DFT results

r2SCAN predicts that NiHgF6 [R-3, no. 148] has an average volume per atom of 13 Å³ per atom.